DFT results

crystal; system; theory; remark; IP [eV]
WTe2; sheet, -0.5% biaxial strain in its plane; HSEsol; doubtful: the step to a band edge, which was taken from another method's bands, may not hold here; 5.09
In2TeSe; two-dimensional crystal, +1% uniaxial strain in its plane, at right angles to a shortest lattice vector; LDA; doubtful; 5.44